Simulation summary

compound  space group  theory  result
monoclinic OsAg₃Br₂Cl₆  C2/m, #12  r²SCAN+rVV10  electric field gradient Vzz at Os -11.3 ×10²¹ V/m²; EFG asymmetry (Os) 0.20; Os NQCC (absolute value) 236 MHz; frequency of the uppermost Os NQR line 119 MHz
Sc2Pt2In  P4/mbm  r2SCAN  electric field gradient Vzz at Pt 26.5 ×10²¹ V/m²; EFG asymmetry (Pt) 0.29
tetragonal AuMg₂BaGe  I4mm, #107  r2SCAN  electric field gradient Vzz at Au -18.9 ×10²¹ V/m²; EFG asymmetry (Au) 0.00; Au NQCC (absolute value) 250 MHz; frequency of the uppermost Au NQR line 125 MHz
monoclinic C₆H₁₃HgNO₂Se  P2₁, #4  r²SCAN+rVV10  electric field gradient Vzz at Hg -81.3 ×10²¹ V/m²; EFG asymmetry (Hg) 0.04